Computed values

* Ta$_3$Mn$_3$Co$_3$Al$_2$Ga [Imm2]: DFT (PBEsol) bulk modulus B$_0$ 230 GPa
* YHfNi$_2$Al$_4$ [Amm2]: DFT (PBEsol) bulk modulus B$_0$ 121 GPa
* YNiAu [P2$_1$/c]: MACE-MPA-0 (machine-learned potential) bulk modulus B$_0$ 97 GPa
* Pd$_6$AlIn [Fm$\bar{3}$m]: SevenNet-0 (machine-learned potential) bulk modulus B$_0$ 160 GPa